| Compound | Case | Functional | Remark | Result |
|---|---|---|---|---|
| O2 as a molecular interstitial in an amorphous oxide with cation composition In:Ga = 1:2 | site: beside a void, form at q = 0: triplet O2, metal bonds: none on either O, EC − EF = 0 eV, reference: O2(g) | DFT-HSE06 | a learned potential made the glass; not checked against measurements, and a related check on crystals missed; without dispersion; one site in one model | defect formation energy E^f[X^q] for q = 0 1.46 eV; defect formation energy E^f[X^q] for q = -1 0.32 eV |
| acac adsorbed on Al-terminated RuAl(100) | acac: acetylacetonate | r2SCAN+rVV10//rev-vdW-DF2 | the same calculation in rev-vdW-DF2 missed its lab check | reaction energy to form it from the gases CH4, H2O and H2 3.68 eV |
| Ti(NH)Cl4 adsorbate on the N/Ti-terminated TiN(100) facet | - | rev-vdW-DF2 | this method missed its lab check | formation energy (reference phases: Ti(s), HCl(g), NH3(g), H2(g)) -8.32 eV |
| an O vacancy near the interface of GeO2 on Ge(001) | 2.5 Å into the amorphous GeO2 from interface 2, at a site bonded to 2 Ge, Fermi level at the VBM of Ge, against O2 molecules | DFT-r2SCAN | one site in one model; not checked against measurements | E^f (q = +2) 5.61 eV; E^f (q = 0) 3.57 eV; E^f (q = -1) 4.42 eV |
| cyclo[C(C(CH)(CH3))CHCHC(CH2)CHCH]* on Ru(0001) | - | r2SCAN+rVV10//rev-vdW-DF2 | the same calculation in rev-vdW-DF2 missed its lab check | ΔE_form (ref. CH4(g) and H2(g)) 7.68 eV |
| one extra H2O molecule (intact or dissociated into two OH groups) in amorphous In-Ga-Zn-O (In:Ga:Zn = 2:1:1) | at a site beside a void where it rests at charge 0 as two hydroxyls, with O bonded to Zn at 2.06 Å, In at 2.11 Å, and O bonded to Ga at 1.85 Å, Zn at 2.04 Å, Fermi level at the conduction band minimum, against water vapour | HSE06 (relaxed in HSE06) | a learned potential made the glass; not checked against measurements, and a related check on crystals missed; without dispersion; one site in one model | defect formation energy E^f[X^q] for q = 0 -1.16 eV |
| surface-bound CCHC on aluminum-terminated Al3Ta(110) | - | r2SCAN+rVV10//rev-vdW-DF2 | the same calculation in rev-vdW-DF2 missed its lab check | ΔE_form (ref. CH4(g) and H2(g)) 4.98 eV |
| incoming H atom adsorbed on Rh(111) with 3.0 CH2CHCH2 per nm² already on the surface | in-plane cell area 1.01 nm² | optB88-vdW//rev-vdW-DF2 | the same calculation in rev-vdW-DF2 missed its lab check on clean surfaces | formation energy referenced to gas-phase H2 -0.43 eV; adsorption energy difference from the bare surface (positive if weaker) 0.03 eV |
| Mo(NH2)Br3 bound to the (001) face of β-Mo2N terminated by both molybdenum and nitrogen | - | RPBE//rev-vdW-DF2 | the same calculation in rev-vdW-DF2 missed its lab check | formation energy (reference phases: Mo(s), HBr(g), NH3(g), H2(g)) -4.22 eV |
| Ta(CH3O)(NH) on N-terminated ε-TaN(10-11) | - | rev-vdW-DF2 | this method missed its lab check | formation energy w.r.t. Ta(s) + CH4(g) + H2O(g) + NH3(g) + H2(g) -1.90 eV |
| CH3N(CH)CH2CH(CH3)O adsorbate on Ni(111) | - | RPBE//rev-vdW-DF2 | the same calculation in rev-vdW-DF2 missed its lab check | E_form using CH4, NH3, H2O and H2 gases as references 6.85 eV |
| SiH3SiH2SiH2 on the Si/Ti-terminated C54 TiSi2(131) surface (a < b < c setting) | - | rev-vdW-DF2 | this method missed its lab check; a bond is so stretched that an adsorbate may be little more than its pieces | ΔE_form (ref. SiH4(g) and H2(g)) -2.44 eV |